Computed values

According to rev-vdW-DF2, Ir(MeCp) adsorbed on Ir(111) precovered with 3.7 N per nm² (1.61 nm² cell) has a shortest bond from adsorbate Ir to surface Ir of 2.69 Å, a longest Ir-C bond length within the adsorbate of 2.24 Å and a longest C-C bond length within the adsorbate of 1.49 Å.